formula; space group; theory; energy of mixing from Si3N4 and Ge3N4 in the P63/m structure [meV/atom]
ordered Si₁.₅Ge₁.₅N₄; Pm; DFT (PBEsol); 12.33